DFT results

formula; system; functional; remark; transition level above valence band of Al0.25Ga0.75N (0/-1) [eV]
a Si dangling bond (backed by three N) with As in place of the Si near the interface of Si3N4 on the polar faces of Al0.25Ga0.75N; 1.0 Å into the amorphous Si3N4 from interface 2, the N face, (000-1), of Al0.25Ga0.75N against Si3N4; hybrid DFT (HSE06); "one site in one model; this method missed its lab check"; 3.50